Calculated properties

compound & symmetry & case & method & Bader charge of Hf (ground state) [e] & change in the Bader charge of Hf (from the perfect crystal) [e] \\
\hline
monoclinic HfO$_{2}$ & P2$_{1}$/c & F$_{\mathrm{O}}$-Si$_{\mathrm{Hf}}$ associate, charge +1, on the O site with 3 Hf at 2.04 to 2.14 Å, atom: Hf with 6 O at 2.03 to 2.22 Å and 1 F at 2.12 Å, 2.1 Å from the defect & r²SCAN & 2.67 & 0.02 \\